Compound & System & Method & Remark & Mo 3d5/2 core-electron binding energy (CEBE) from E$_F$ on a scale anchored to one measured line [eV] & Mo 3d5/2 CLS relative to the substrate component [eV] & Initial-state contribution to the Mo 3d5/2 core-level shift relative to the substrate peak [eV] & Final-state (screening) contribution to the Mo 3d5/2 binding energy shift from the substrate line [eV] \\
\hline
bare Mo(110) slab & surface Mo atom (bonded to 10 Mo, and to Hf and I of the adsorbate; level with the adsorbate-free surface's top heavy atom; one of 4 alike) beside intact adsorbed HfI4, coverage = 0.89/nm2 & r²SCAN ΔSCF on r²SCAN+rVV10 geometries & its lab check passed, but had no case like this; partly dissociated, with a bond stretched by over 18% & 227.65 & -0.25 & -0.21 & -0.04 \\